DFT results

* (20-21) Y3CoNi2Al3 surface (space group #189), treated as non-magnetic: r2SCAN surface energy 1.47 J/m2
* Au (110) on CuGaTe2 (110): r²SCAN+rVV10 shortest distance across 2.60 Å, interface dipole 0.271 eV
* Fm-3m NaCl(100) on Fd-3m C(100): r²SCAN+rVV10 shortest distance across 2.58 Å
* TiN (100) on V3B2 (100): r²SCAN+rVV10 work of separation 3.63 J/m², shortest distance across 2.00 Å, contact potential -0.774 eV
* Ta5N6 (10-12) on SrSb2O6 (10-11): r²SCAN+rVV10 shortest distance across 1.96 Å, interface dipole -0.808 eV
* Li in contact with BP (110): r2SCAN interface energy -0.638 J/m²
* La3Ti4O12 (space group #204): r2SCAN bulk modulus 197 GPa
* Fm-3m HoTe(100) on Fm-3m NaBr(100), fit 2: r²SCAN+rVV10 shortest distance across 3.54 Å, interface dipole 0.0361 eV
* TiTa3W4 (space group Im-3m): r2SCAN magnetic moment 0.00 μB/atom
* Hf(0001) on LiF(110) (rock salt structure): r²SCAN+rVV10 (remark: this method failed a lab check: a work of adhesion's change between two substrates) work of separation 0.870 J/m², work of adhesion (at most twice the metal's surface energy) 0.872 J/m², contact angle 127 degrees
* Ar (100)/InBO3 (10-14) interface: r²SCAN+rVV10 with HSE06 band edges valence offset (film less substrate) -2.81 eV, conduction offset (film less substrate) 2.84 eV
* film of BaY on ZrO2: r2SCAN (remark: a learned potential made the glass) work function of the parted electrode 2.51 eV
* MgF2 (110)/Ag2MoO4 (110) interface: r²SCAN+rVV10 with HSE06 band edges valence offset (film less substrate) -4.04 eV, conduction offset (film less substrate) 2.09 eV
* LiI (100)/AlSb (110) interface: r²SCAN+rVV10 with HSE06 band edges valence offset (film less substrate) -2.57 eV, conduction offset (film less substrate) 0.837 eV
* BiOCl (001)/BaS (100) interface: r²SCAN+rVV10 with HSE06 band edges valence offset (film less substrate) -2.65 eV, conduction offset (film less substrate) -2.36 eV
* In0.5Ga0.5As0.5625P0.4375–Ga0.6875Al0.3125As heterointerface on GaAs(001): HSE06 + spin-orbit coupling electron barrier from the first layer into the second 0.376 eV, hole barrier from the first layer into the second 0.0802 eV, calculated first layer's gap 1.26 eV, calculated second layer's gap 1.72 eV
* monolayer MoSSe (S side down) on TiS2: r²SCAN+rVV10 with HSE06 band edges (remark: this method failed a lab check: a barrier's change between two contacts, against spectra) electron barrier 1.40 eV, hole barrier 0.552 eV
* Ga0.25In0.75As–In0.1875Al0.8125As0.5Sb0.5 heterointerface on In0.625Al0.375As(001): HSE06 + spin-orbit coupling electron barrier from the first layer into the second 1.16 eV, hole barrier from the first layer into the second -0.0321 eV, calculated first layer's gap 0.435 eV, calculated second layer's gap 1.56 eV
* tetragonal ZrO2 (101) on hexagonal MoTe2 (0001): r²SCAN+rVV10 work of separation 0.479 J/m², shortest distance across 3.30 Å, interface dipole 0.502 eV
* NbSi2 in contact with CdSe (0001): r2SCAN interface energy 1.53 J/m²
* YCu5 (0001)/GaSb (111)A contact: r²SCAN+rVV10 with HSE06 band edges (remark: this method failed a lab check: a barrier's change between two metals on one substrate) electron barrier 0.300 eV, hole barrier 0.315 eV
* 4H-SiC with a Zr0.6Ca0.4O1.6 overlayer: r2SCAN (remark: a learned potential made the glass) insulator density 4.27 g/cm³, insulator's optical permittivity 3.81
* AgBr (110)/CuInSe2 (110) interface: r²SCAN+rVV10 with HSE06 band edges valence offset (film less substrate) -0.756 eV, conduction offset (film less substrate) 0.446 eV
* NaAlF4 (010) on BaZnF4 (010): r²SCAN+rVV10 work of separation 0.456 J/m², shortest distance across 2.22 Å, interface dipole -0.475 eV